DFT results

LaH2F in P6/mmm, -3% uniaxial strain along [11-20]; r2SCAN; energy relative to the unstrained cell: 5.176 meV/atom; uniaxial stress, positive in tension: -3.175 GPa
Al3PAs2 in P3m1, uniaxial strain ∥ [11-20]: -3%, transverse dimensions constant; PBE; energy relative to the unstrained cell: 9.136 meV/atom; uniaxial stress, positive in tension: -4.361 GPa